Relaxed structures from a DFT study of interstitial O at the threading edge (a-type) dislocation in GaN (P63mc)

They can include metastable forms and reference structures, such as a clean host or a free molecule. Learned potentials proposed many of the starting structures, and made any amorphous part.

The defect in the dipole's cell (Ga340N340O), relaxed in r2SCAN:
681
Lattice="27.1075 0 -0.0001 1.6682 27.6389 -0.0003 0 0 10.3674" pbc="T T T"
Ga 22.794 0.197 0.003
Ga 26.202 0.352 0.004
Ga 2.506 0.535 0.003
Ga 5.907 0.694 0.001
Ga 24.449 2.944 -0.001
Ga 0.715 3.087 0.001
Ga 4.133 3.284 0
Ga 7.596 3.465 -0.001
Ga 24.297 8.401 0
Ga 27.408 8.516 0.002
Ga 3.333 8.728 0
Ga 22.712 11.15 0.001
Ga 25.774 11.238 0.004
Ga 1.671 11.452 0.001
Ga 24.23 13.949 0.006
Ga 27.222 14.175 0.004
Ga 3.081 14.452 0.003
Ga 22.705 16.627 0.007
Ga 25.675 16.872 0.007
Ga 1.529 17.168 0.011
Ga 4.564 17.344 0.005
Ga 7.644 17.415 0
Ga 21.344 19.494 0.02
Ga 26.982 19.875 0.026
Ga 2.937 20.055 0.01
Ga 6.061 20.155 0.004
Ga 9.206 20.175 -0.001
Ga 20.692 22.439 0.035
Ga 24.927 22.525 0.038
Ga 28.169 22.69 0.003
Ga 4.343 22.839 0.004
Ga 7.605 22.909 0
Ga 22.771 25.058 0.01
Ga 19.321 25.214 -0.001
Ga 26.257 25.257 0.009
Ga 2.556 25.438 0.006
Ga 5.922 25.584 0.002
Ga 24.083 19.426 0.085
N 18.034 8.45 1.944
N 21.161 8.382 1.947
N 24.298 8.406 1.949
N 27.411 8.526 1.949
N 14.945 8.601 1.942
N 3.338 8.747 1.941
N 11.933 8.816 1.932
N 6.163 9.155 1.892
N 9.119 9.202 1.884
N 19.646 11.197 1.937
N 22.711 11.161 1.94
N 25.765 11.252 1.943
N 16.617 11.353 1.936
N 1.659 11.472 1.943
N 13.627 11.564 1.934
N 4.59 11.785 1.927
N 10.693 11.839 1.919
N 7.636 11.933 1.918
N 21.189 13.931 1.927
N 24.222 13.965 1.937
N 18.189 14.098 1.928
N 27.204 14.196 1.944
N 15.21 14.324 1.933
N 3.06 14.473 1.941
N 12.232 14.542 1.931
N 6.1 14.638 1.935
N 9.183 14.658 1.931
N 22.713 16.641 1.919
N 19.742 16.813 1.916
N 25.664 16.899 1.944
N 16.786 17.083 1.929
N 13.786 17.274 1.933
N 4.556 17.357 1.945
N 7.642 17.424 1.941
N 10.734 17.395 1.937
N 21.344 19.545 1.89
N 18.445 19.829 1.918
N 15.423 19.998 1.931
N 12.335 20.121 1.94
N 6.064 20.157 1.949
N 9.205 20.177 1.945
N 20.628 22.457 1.919
N 17.365 22.62 1.945
N 14.097 22.79 1.947
N 19.441 0.167 1.964
N 22.791 0.163 1.97
N 16.048 0.322 1.959
N 26.197 0.313 1.968
N 2.503 0.5 1.967
N 12.657 0.507 1.961
N 5.905 0.672 1.97
N 9.269 0.677 1.968
N 17.812 2.933 1.959
N 21.127 2.88 1.96
N 24.447 2.918 1.963
N 0.714 3.055 1.965
N 14.453 3.081 1.959
N 4.132 3.25 1.969
N 11.051 3.279 1.965
N 7.595 3.456 1.981
N 19.515 5.632 1.955
N 22.769 5.618 1.956
N 16.25 5.723 1.955
N 26.043 5.684 1.96
N 2.262 5.839 1.964
N 12.939 5.891 1.959
N 5.679 6.111 1.975
N 9.529 6.166 1.97
N 1.516 17.185 1.951
N 24.107 19.528 1.968
N 26.993 19.883 1.963
N 2.945 20.062 1.953
N 24.887 22.455 1.98
N 28.184 22.676 1.961
N 4.35 22.825 1.959
N 7.606 22.897 1.956
N 10.851 22.886 1.952
N 22.777 25.013 1.982
N 19.3 25.214 1.961
N 26.251 25.207 1.973
N 2.557 25.407 1.967
N 15.913 25.387 1.954
N 5.921 25.561 1.964
N 9.245 25.614 1.961
N 12.563 25.551 1.957
Ga 19.834 18.663 2.519
Ga 19 21.627 2.52
Ga 19.461 2.021 2.588
Ga 22.789 2.018 2.592
Ga 16.1 2.16 2.587
Ga 26.161 2.151 2.595
Ga 2.46 2.337 2.597
Ga 12.713 2.349 2.59
Ga 5.892 2.527 2.599
Ga 9.295 2.537 2.596
Ga 21.138 4.723 2.59
Ga 17.862 4.777 2.588
Ga 24.419 4.76 2.592
Ga 0.634 4.888 2.594
Ga 14.552 4.918 2.587
Ga 4.024 5.083 2.599
Ga 11.17 5.118 2.592
Ga 7.584 5.318 2.634
Ga 19.576 7.472 2.59
Ga 22.737 7.457 2.592
Ga 25.895 7.521 2.595
Ga 16.436 7.562 2.589
Ga 1.909 7.661 2.597
Ga 13.344 7.713 2.589
Ga 4.936 7.875 2.597
Ga 10.345 7.922 2.59
Ga 21.169 10.215 2.591
Ga 24.264 10.239 2.595
Ga 18.086 10.286 2.589
Ga 15.051 10.443 2.587
Ga 27.332 10.362 2.597
Ga 3.231 10.585 2.593
Ga 12.061 10.655 2.584
Ga 6.148 10.95 2.589
Ga 9.146 10.986 2.585
Ga 19.646 13.022 2.584
Ga 22.714 12.982 2.59
Ga 25.773 13.077 2.597
Ga 16.634 13.191 2.582
Ga 1.66 13.309 2.596
Ga 13.652 13.407 2.583
Ga 4.623 13.598 2.594
Ga 10.679 13.648 2.587
Ga 7.647 13.73 2.59
Ga 21.181 15.739 2.576
Ga 24.25 15.773 2.595
Ga 18.191 15.931 2.571
Ga 27.224 16.024 2.604
Ga 15.227 16.168 2.579
Ga 3.084 16.299 2.599
Ga 12.228 16.368 2.585
Ga 6.116 16.455 2.594
Ga 9.182 16.475 2.59
Ga 22.669 18.435 2.564
Ga 16.883 18.929 2.572
Ga 1.472 19.019 2.608
Ga 13.846 19.109 2.581
Ga 4.529 19.184 2.598
Ga 10.757 19.223 2.587
Ga 7.639 19.251 2.592
Ga 26.64 21.686 2.625
Ga 15.686 21.822 2.565
Ga 2.759 21.884 2.598
Ga 5.997 21.986 2.592
Ga 9.225 22.008 2.587
Ga 12.448 21.951 2.58
Ga 20.97 24.199 2.556
Ga 24.577 24.279 2.616
Ga 17.561 24.449 2.564
Ga 28.014 24.497 2.6
Ga 14.199 24.624 2.579
Ga 4.275 24.655 2.594
Ga 7.594 24.733 2.591
Ga 10.889 24.722 2.586
Ga 22.777 26.897 2.589
Ga 19.375 27.04 2.58
Ga 26.196 27.049 2.597
Ga 2.505 27.239 2.597
Ga 15.981 27.224 2.583
Ga 5.903 27.402 2.594
Ga 12.599 27.396 2.587
Ga 9.255 27.461 2.591
Ga 7.655 8.446 2.717
Ga 25.649 18.7 2.651
Ga 23.561 21.214 2.67
N 21.138 4.737 4.548
N 17.865 4.791 4.546
N 24.418 4.779 4.55
N 14.56 4.934 4.547
N 19.579 7.472 4.538
N 22.736 7.459 4.54
N 25.889 7.522 4.54
N 16.446 7.556 4.534
N 1.893 7.654 4.535
N 13.367 7.699 4.528
N 4.905 7.852 4.526
N 10.384 7.893 4.518
N 7.66 8.152 4.511
N 21.168 10.206 4.533
N 24.269 10.23 4.536
N 18.081 10.271 4.53
N 27.341 10.348 4.536
N 15.046 10.421 4.528
N 3.241 10.568 4.532
N 12.055 10.634 4.524
N 6.165 10.905 4.508
N 9.133 10.945 4.502
N 19.636 13.002 4.522
N 22.718 12.968 4.528
N 25.789 13.06 4.534
N 16.617 13.165 4.523
N 1.675 13.292 4.537
N 13.636 13.383 4.526
N 4.639 13.574 4.526
N 10.665 13.625 4.519
N 7.648 13.709 4.518
N 21.176 15.711 4.508
N 24.269 15.75 4.524
N 18.165 15.894 4.51
N 27.225 16.018 4.544
N 15.212 16.144 4.523
N 3.091 16.282 4.538
N 12.216 16.349 4.526
N 6.119 16.441 4.532
N 9.177 16.461 4.528
N 22.736 18.382 4.482
N 19.757 18.58 4.465
N 16.875 18.904 4.518
N 13.843 19.094 4.529
N 4.523 19.176 4.544
N 7.637 19.245 4.539
N 10.754 19.215 4.534
N 23.366 21.311 4.547
N 18.972 21.605 4.526
N 15.691 21.82 4.536
N 9.225 22.013 4.545
N 12.452 21.955 4.541
N 20.995 24.257 4.546
N 17.561 24.472 4.541
N 14.201 24.643 4.545
N 10.89 24.738 4.549
N 15.98 27.251 4.55
N 19.46 2.043 4.553
N 22.793 2.043 4.556
N 16.102 2.183 4.551
N 26.164 2.184 4.556
N 2.462 2.371 4.56
N 12.713 2.376 4.555
N 5.895 2.552 4.568
N 9.294 2.558 4.566
N 0.63 4.913 4.552
N 4.022 5.112 4.561
N 11.177 5.141 4.556
N 7.591 5.329 4.592
N 25.598 18.72 4.573
N 1.455 19.006 4.55
N 26.589 21.698 4.573
N 2.745 21.891 4.558
N 5.994 21.993 4.55
N 24.571 24.311 4.573
N 28.008 24.524 4.564
N 4.274 24.678 4.558
N 7.595 24.751 4.553
N 22.78 26.926 4.562
N 19.381 27.066 4.553
N 26.199 27.083 4.561
N 2.507 27.274 4.559
N 5.906 27.429 4.56
N 12.597 27.419 4.554
N 9.256 27.482 4.557
Ga 19.443 0.194 5.181
Ga 22.797 0.194 5.183
Ga 16.049 0.346 5.18
Ga 26.2 0.349 5.188
Ga 2.505 0.534 5.187
Ga 12.657 0.535 5.179
Ga 5.906 0.694 5.185
Ga 9.27 0.698 5.182
Ga 21.127 2.899 5.181
Ga 24.45 2.943 5.183
Ga 17.812 2.954 5.178
Ga 0.715 3.086 5.184
Ga 14.455 3.105 5.178
Ga 4.133 3.284 5.184
Ga 11.051 3.31 5.178
Ga 7.596 3.466 5.183
Ga 19.516 5.64 5.178
Ga 22.768 5.628 5.18
Ga 16.255 5.731 5.174
Ga 26.04 5.698 5.18
Ga 2.256 5.853 5.177
Ga 12.947 5.899 5.169
Ga 5.68 6.136 5.172
Ga 9.524 6.196 5.166
Ga 18.034 8.44 5.179
Ga 21.16 8.377 5.181
Ga 24.297 8.401 5.184
Ga 27.408 8.516 5.186
Ga 14.95 8.583 5.178
Ga 3.332 8.729 5.184
Ga 11.944 8.792 5.176
Ga 6.199 9.1 5.163
Ga 9.095 9.146 5.157
Ga 22.712 11.148 5.184
Ga 19.64 11.181 5.18
Ga 25.775 11.238 5.188
Ga 16.607 11.331 5.177
Ga 1.67 11.454 5.186
Ga 13.618 11.539 5.175
Ga 4.613 11.758 5.179
Ga 10.677 11.811 5.173
Ga 7.639 11.909 5.174
Ga 21.183 13.909 5.179
Ga 24.233 13.946 5.189
Ga 18.172 14.068 5.174
Ga 27.217 14.183 5.191
Ga 15.195 14.299 5.173
Ga 3.08 14.453 5.187
Ga 12.216 14.519 5.177
Ga 6.109 14.622 5.183
Ga 9.178 14.642 5.179
Ga 22.717 16.606 5.173
Ga 19.718 16.757 5.164
Ga 25.657 16.898 5.211
Ga 16.774 17.057 5.169
Ga 1.523 17.17 5.196
Ga 4.561 17.344 5.19
Ga 13.777 17.255 5.176
Ga 7.642 17.415 5.184
Ga 10.728 17.383 5.181
Ga 21.297 19.233 5.236
Ga 24.019 19.611 5.223
Ga 18.459 19.791 5.164
Ga 26.969 19.885 5.212
Ga 15.431 19.985 5.173
Ga 2.93 20.057 5.197
Ga 12.338 20.115 5.179
Ga 6.059 20.156 5.189
Ga 9.204 20.175 5.183
Ga 20.555 22.522 5.206
Ga 17.369 22.639 5.163
Ga 28.157 22.69 5.205
Ga 4.342 22.839 5.19
Ga 14.105 22.802 5.173
Ga 7.605 22.909 5.184
Ga 10.854 22.896 5.179
Ga 22.798 25.056 5.19
Ga 19.3 25.235 5.175
Ga 26.247 25.24 5.202
Ga 2.554 25.437 5.191
Ga 15.915 25.412 5.174
Ga 5.921 25.584 5.186
Ga 9.246 25.633 5.182
Ga 12.564 25.571 5.178
Ga 24.789 22.46 5.252
N 19.442 0.162 7.149
N 16.059 0.303 7.144
N 12.661 0.503 7.144
N 17.813 2.93 7.143
N 21.125 2.879 7.144
N 24.447 2.92 7.147
N 0.715 3.057 7.148
N 14.457 3.075 7.143
N 11.052 3.277 7.149
N 19.514 5.631 7.138
N 22.768 5.618 7.14
N 16.251 5.722 7.139
N 26.044 5.686 7.143
N 2.263 5.841 7.148
N 12.94 5.889 7.143
N 18.033 8.449 7.128
N 21.16 8.382 7.13
N 24.297 8.407 7.132
N 27.41 8.529 7.132
N 14.945 8.6 7.126
N 3.337 8.751 7.125
N 11.933 8.815 7.116
N 6.162 9.157 7.076
N 9.119 9.202 7.068
N 19.645 11.195 7.12
N 22.71 11.161 7.124
N 25.764 11.256 7.127
N 16.617 11.353 7.121
N 1.654 11.48 7.127
N 13.626 11.563 7.118
N 4.588 11.788 7.11
N 10.693 11.839 7.103
N 7.635 11.934 7.102
N 21.185 13.927 7.11
N 24.218 13.969 7.12
N 18.19 14.1 7.113
N 27.191 14.217 7.13
N 15.21 14.323 7.116
N 3.056 14.478 7.125
N 12.232 14.542 7.115
N 6.098 14.639 7.118
N 9.182 14.658 7.115
N 22.697 16.625 7.089
N 19.745 16.819 7.095
N 25.623 16.95 7.143
N 16.788 17.081 7.111
N 1.504 17.195 7.135
N 13.787 17.275 7.117
N 4.549 17.357 7.13
N 7.64 17.424 7.125
N 10.733 17.395 7.121
N 21.308 19.501 7.067
N 18.445 19.815 7.096
N 26.956 19.904 7.145
N 15.424 20 7.114
N 2.925 20.059 7.138
N 12.335 20.121 7.123
N 6.056 20.155 7.134
N 9.203 20.176 7.129
N 20.799 22.356 7.094
N 17.395 22.616 7.12
N 4.342 22.822 7.145
N 14.106 22.789 7.13
N 7.604 22.896 7.14
N 10.852 22.885 7.135
N 19.332 25.16 7.14
N 15.922 25.379 7.137
N 12.565 25.549 7.141
N 5.92 25.559 7.148
N 9.245 25.613 7.145
N 22.792 0.168 7.152
N 26.2 0.32 7.152
N 2.504 0.501 7.151
N 5.905 0.671 7.154
N 9.27 0.676 7.151
N 4.133 3.251 7.152
N 7.595 3.455 7.164
N 5.679 6.112 7.159
N 9.53 6.165 7.154
N 23.945 19.689 7.151
N 24.823 22.466 7.168
N 28.16 22.67 7.159
N 22.781 25.024 7.16
N 26.256 25.225 7.163
N 2.556 25.407 7.151
Ga 22.371 21.099 7.59
Ga 19.459 2.018 7.773
Ga 22.79 2.02 7.775
Ga 16.105 2.149 7.772
Ga 26.163 2.155 7.778
Ga 2.46 2.337 7.781
Ga 12.714 2.345 7.774
Ga 5.893 2.527 7.782
Ga 9.296 2.536 7.779
Ga 21.137 4.723 7.774
Ga 17.861 4.775 7.772
Ga 24.419 4.761 7.776
Ga 0.634 4.89 7.778
Ga 14.554 4.914 7.771
Ga 4.025 5.084 7.783
Ga 11.171 5.117 7.776
Ga 7.584 5.318 7.818
Ga 19.576 7.472 7.774
Ga 22.737 7.457 7.776
Ga 25.895 7.522 7.779
Ga 16.436 7.561 7.773
Ga 1.909 7.663 7.78
Ga 13.345 7.712 7.773
Ga 4.935 7.876 7.78
Ga 10.344 7.921 7.773
Ga 21.168 10.214 7.775
Ga 24.264 10.24 7.779
Ga 18.086 10.285 7.773
Ga 15.051 10.443 7.771
Ga 27.331 10.365 7.78
Ga 3.228 10.59 7.776
Ga 12.061 10.654 7.768
Ga 6.147 10.951 7.773
Ga 9.145 10.986 7.769
Ga 19.644 13.018 7.771
Ga 22.712 12.981 7.775
Ga 25.771 13.082 7.781
Ga 16.634 13.192 7.768
Ga 1.651 13.321 7.778
Ga 13.652 13.406 7.766
Ga 4.619 13.601 7.777
Ga 10.679 13.648 7.771
Ga 7.645 13.731 7.774
Ga 21.173 15.728 7.768
Ga 24.245 15.773 7.783
Ga 18.19 15.929 7.763
Ga 27.198 16.058 7.782
Ga 15.226 16.166 7.764
Ga 3.072 16.306 7.781
Ga 12.228 16.368 7.77
Ga 6.111 16.456 7.778
Ga 9.18 16.476 7.773
Ga 22.718 18.382 7.765
Ga 19.78 18.633 7.768
Ga 25.534 18.81 7.777
Ga 16.869 18.922 7.761
Ga 1.433 19.031 7.787
Ga 13.844 19.109 7.767
Ga 4.515 19.186 7.78
Ga 10.755 19.224 7.771
Ga 7.635 19.251 7.775
Ga 18.958 21.591 7.75
Ga 26.517 21.714 7.758
Ga 15.688 21.819 7.758
Ga 2.736 21.884 7.776
Ga 5.992 21.985 7.775
Ga 9.224 22.008 7.771
Ga 12.45 21.951 7.765
Ga 21.025 24.218 7.766
Ga 24.576 24.238 7.771
Ga 17.565 24.445 7.763
Ga 28.005 24.495 7.776
Ga 14.201 24.623 7.765
Ga 4.272 24.653 7.777
Ga 7.593 24.732 7.774
Ga 10.889 24.722 7.77
Ga 22.786 26.902 7.774
Ga 19.388 27.017 7.769
Ga 26.197 27.054 7.776
Ga 2.504 27.239 7.779
Ga 15.983 27.218 7.769
Ga 5.903 27.401 7.777
Ga 12.6 27.394 7.771
Ga 9.255 27.46 7.775
Ga 7.654 8.447 7.901
N 22.081 21.232 9.549
N 19.46 2.042 9.737
N 22.793 2.045 9.74
N 16.102 2.181 9.733
N 26.164 2.186 9.74
N 2.462 2.371 9.744
N 12.713 2.376 9.738
N 9.294 2.558 9.749
N 21.138 4.738 9.732
N 17.864 4.79 9.73
N 24.418 4.78 9.734
N 0.629 4.913 9.736
N 14.561 4.934 9.73
N 4.022 5.112 9.745
N 11.177 5.141 9.74
N 19.579 7.472 9.721
N 22.736 7.46 9.723
N 25.889 7.522 9.723
N 16.446 7.556 9.718
N 1.893 7.654 9.719
N 13.368 7.699 9.712
N 4.905 7.851 9.709
N 10.384 7.893 9.701
N 7.661 8.152 9.694
N 21.168 10.207 9.717
N 24.268 10.231 9.72
N 18.082 10.273 9.714
N 27.34 10.348 9.72
N 15.048 10.424 9.712
N 3.242 10.567 9.715
N 12.056 10.634 9.707
N 6.166 10.905 9.691
N 9.134 10.945 9.685
N 19.639 13.006 9.707
N 22.717 12.97 9.712
N 25.788 13.061 9.717
N 16.624 13.172 9.708
N 1.679 13.289 9.718
N 13.639 13.384 9.709
N 4.64 13.574 9.71
N 10.667 13.625 9.703
N 7.649 13.709 9.702
N 21.179 15.719 9.694
N 24.258 15.754 9.711
N 18.188 15.912 9.698
N 27.239 16.007 9.72
N 15.219 16.144 9.708
N 3.095 16.282 9.721
N 12.22 16.349 9.71
N 6.121 16.44 9.715
N 9.179 16.461 9.712
N 22.725 18.39 9.675
N 19.809 18.617 9.676
N 25.637 18.702 9.709
N 16.883 18.903 9.702
N 1.461 19.007 9.732
N 13.847 19.095 9.713
N 4.527 19.175 9.726
N 7.639 19.245 9.722
N 10.756 19.215 9.718
N 18.961 21.61 9.702
N 26.575 21.69 9.749
N 15.693 21.823 9.719
N 2.744 21.888 9.74
N 5.993 21.993 9.733
N 9.225 22.013 9.728
N 12.453 21.955 9.724
N 20.997 24.271 9.727
N 17.564 24.472 9.728
N 28.006 24.523 9.747
N 14.201 24.643 9.729
N 4.273 24.677 9.741
N 10.89 24.738 9.733
N 7.594 24.75 9.736
N 22.786 26.929 9.748
N 19.38 27.059 9.733
N 26.197 27.089 9.745
N 2.506 27.274 9.743
N 15.98 27.251 9.733
N 5.906 27.429 9.743
N 12.597 27.419 9.738
N 9.256 27.482 9.741
N 5.895 2.552 9.752
N 7.591 5.329 9.776
N 24.561 24.298 9.758
O 23.421 21.247 10.21
Ga 9.524 6.196 10.35
Ga 6.2 9.099 10.347
Ga 9.095 9.146 10.34
Ga 19.439 0.192 10.363
Ga 16.052 0.342 10.362
Ga 12.658 0.535 10.363
Ga 9.27 0.697 10.365
Ga 21.127 2.899 10.364
Ga 17.812 2.953 10.362
Ga 14.456 3.104 10.36
Ga 11.052 3.31 10.361
Ga 19.516 5.64 10.362
Ga 22.768 5.628 10.364
Ga 16.255 5.731 10.358
Ga 26.04 5.698 10.364
Ga 2.256 5.853 10.36
Ga 12.947 5.899 10.352
Ga 5.681 6.136 10.355
Ga 18.035 8.441 10.363
Ga 21.16 8.378 10.365
Ga 14.951 8.584 10.361
Ga 11.945 8.793 10.36
Ga 19.641 11.184 10.364
Ga 16.609 11.335 10.361
Ga 13.619 11.54 10.359
Ga 4.613 11.757 10.362
Ga 10.677 11.811 10.357
Ga 7.64 11.909 10.358
Ga 21.184 13.916 10.365
Ga 18.18 14.082 10.358
Ga 15.198 14.3 10.358
Ga 12.218 14.52 10.36
Ga 6.111 14.622 10.366
Ga 9.179 14.642 10.363
Ga 19.745 16.804 10.357
Ga 16.783 17.058 10.355
Ga 13.781 17.255 10.36
Ga 10.73 17.383 10.364
Ga 18.471 19.8 10.355
Ga 15.438 19.986 10.358
Ga 12.341 20.115 10.363
Ga 17.391 22.633 10.356
Ga 14.108 22.801 10.358
Ga 10.854 22.896 10.363
Ga 15.92 25.409 10.36
Ga 9.246 25.633 10.366
Ga 12.565 25.571 10.362
